DFT results

DFT (r2SCAN) gives a (0001) slab of TaCu3Po3Se (R3m, #160) a surface energy of 0.5 J m-2.

DFT (r2SCAN) predicts that a (2 1 1) slab of MgGaCrO4 (Imma, #74) has a surface energy of 1.7 J m-2.

r²SCAN+rVV10 gives the (001) surface of Rb2K2OCl2 (I4/mmm) a surface energy of 0.1 J m-2.

r²SCAN+rVV10 predicts that the (100) surface of La2O(CO3)2 (P42/m) has a surface energy of 0.3 J m-2.

r²SCAN+rVV10 gives a (1 0 1) slab of K2Ba6Ge4Te5 (C2, #5) a surface energy of 0.5 J m-2.

r²SCAN+rVV10 gives the (011) surface of Nb6I13F (C2221) (remark: may be polar) a surface energy of 0.2 J m-2.

r²SCAN+rVV10 gives a (1 1 4) slab of VGaAl2 (I4/mmm, #139) a surface energy of 1.3 J m-2.

DFT (r2SCAN) gives a (1 0 1) slab of CuAl3PN5 (P2_1, #4) a surface energy of 1.8 J m-2.